First-principles data

Crystal & Symmetry & System & Theory & Remark & ΔE$_{sub}$ [eV] \\
\hline
Sn$_{2}$Ge$_{3}$Si$_{7}$ & Pm & P at the Ge position (PGe) (site 2 of 3), 1 in 6 & PET-OMAD-S (machine-learned potential) & - & 0.34 \\
Rb$_{3}$FeO$_{3}$ & C2/m & Cd at the Fe position (CdFe), 1 in 4 & r2SCAN+rVV10 & doubtful: it includes the strain energy of another functional's geometry & 2.38 \\
CdZn3S2Te2 & Cm & Ga substituting for Zn (site 6 of 6), 1 in 12 & PBEsol+D3 & doubtful: it includes the strain energy of another functional's geometry & 0.59 \\
Y$_{3}$ZrO & R$\bar{3}$m & Ti at the Zr position (TiZr), 1 in 7 & hybrid DFT (HSE06) & doubtful: it includes the strain energy of another functional's geometry & -1.62 \\
Cu$_{2}$HgSiSe$_{2}$Te$_{2}$ & Fmm2 & In at the Hg position (InHg), 1 in 4 & DFT (r2SCAN) & - & -0.06 \\
Hg$_{5}$SeTe$_{4}$ & I$\bar{4}$ & Au at the Hg position (AuHg) (next to 4 Te), 1 in 15 & hybrid DFT (HSE06) & - & 0.93 \\
Sc4C2SSe & P-6m2 & Si substituting for C, 1 in 8 & DFT (r2SCAN) & - & 1.85 \\
ZrPd2Sb & P63/mmc & Ge substituting for Sb, 1 in 8 & r2SCAN+SOC & doubtful: it includes the strain energy of another functional's geometry & 0.06 \\
BaRh$_{2}$In$_{9}$ & P6/mmm & Hg at the In position (HgIn) (10-fold site), 1 in 18 & MS-B86bl & doubtful: it includes the strain energy of another functional's geometry & 0.00 \\
In$_{3}$Ga$_{2}$As$_{2}$Sb$_{3}$ & C2 & N at the As position (NAs) (next to 4 In), 1 in 6 & r2SCAN+SOC & doubtful: it includes the strain energy of another functional's geometry & 1.71 \\
β-aluminum titanate & - & Ir at the Al position (IrAl), 1 in 12 & MACE-MPA-0 (machine-learned potential) & - & 7.25 \\
In2HgTe2 & P-1 & Pb substituting for In (next to 2 Hg and 4 Te), 1 in 12 & hybrid DFT (HSE06) & - & 0.03 \\
CdZn$_{2}$S$_{2}$Te & Imm2 & P at the Te position (PTe), 1 in 5 & r2SCAN+D4 & - & 0.96 \\
Ca$_{2}$Mg$_{3}$Ir & P6$_{3}$/mmc & Na at the Ca position (NaCa), 1 in 12 & PET-MAD-S 1.6 (machine-learned potential) & - & 0.61 \\
Cs$_{2}$Mn$_{3}$Te$_{4}$ & Ibam & Bi at the Te position (BiTe), 1 in 16 & DFT-LDA & not the ground state; doubtful: it includes the strain energy of another functional's geometry & 1.61 \\
Ca$_{4}$Cu & P$\bar{1}$ & Ag at the Cu position (AgCu), 1 in 6 & DFT-LDA & doubtful: it includes the strain energy of another functional's geometry & -0.48 \\
karrooite (magnesium dititanate) & Cmcm & S at the O position (SO) (next to 1 Mg and 3 Ti), 1 in 30 & DFT (PBEsol) & - & 4.58 \\
pyrite-type palladium diselenide & - & Bi at the Pd position (BiPd), 1 in 8 & rVV10+SOC & - & 0.85 \\
Mg$_{2}$Ir$_{5}$B$_{2}$As & P4/mbm & F at the B position (FB), 1 in 12 & DFT (PBEsol) & doubtful & 1.54 \\
wolframite-type ScNbO4 & P2/c & As substituting for Sc, 1 in 4 & hybrid DFT (HSE06) & - & 7.76 \\
Ti$_{3}$Zn$_{2}$Ga & C2/m & Cd at the Ga position (CdGa), 1 in 6 & hybrid DFT (HSE06) & - & 1.51 \\
In$_{4}$BiTe$_{2}$ & I4$_{1}$/amd & Pb at the Bi position (PbBi), 1 in 4 & r2SCAN+SOC & doubtful: it includes the strain energy of another functional's geometry & 0.12 \\
RuIr$_{3}$ & P$\bar{6}$m2 & Cu at the Ir position (CuIr) (next to 12 Ir), 1 in 27 & PET-MAD-S 1.6 (machine-learned potential) & - & 0.24 \\
La4Pt3Ag & Pmm2 & Zn substituting for Ag, 1 in 4 & hybrid DFT (HSE06) & - & -0.13 \\
famatinite-type Cu$_{3}$AsSe$_{4}$ & - & Sb at the Cu position (SbCu) (site 2 of 2), 1 in 12 & DFT (PBEsol) & - & 1.01 \\
Ti$_{4}$Al$_{3}$ & Cmmm & Si at the Al position (SiAl), 1 in 12 & r2SCAN+rVV10 & - & -0.57 \\
MgCN$_{2}$ (magnesium cyanamide) & Pnma & O at the N position (ON) (site 2 of 2), 1 in 16 & hybrid DFT (HSE06) & - & -0.35 \\
geikielite (magnesium titanate) & R$\bar{3}$ & Ga at the Mg position (GaMg), 1 in 8 & DFT (r2SCAN) & - & 3.59 \\
Ba$_{2}$SrS$_{3}$ & P$\bar{3}$m1 & La at the Ba position (LaBa), 1 in 18 & PET-OMAD-S+D3(BJ) (machine-learned potential) & - & 0.05 \\
Sr$_{2}$Ag$_{3}$Zn & Fmmm & Hf at the Sr position (HfSr) (next to 8 Ag and 4 Zn), 1 in 12 & hybrid DFT (HSE06) & - & 2.06 \\
Ba$_{2}$LaTaO$_{6}$ & R$\bar{3}$ & Re at the Ta position (ReTa), 1 in 4 & DFT (r2SCAN) & doubtful & 5.65 \\
Ba$_{2}$AgGa$_{3}$ & Fmmm & K at the Ba position (KBa) (next to 2 Ag and 10 Ga), 1 in 8 & r2SCAN+rVV10 & doubtful: it includes the strain energy of another functional's geometry & 1.45 \\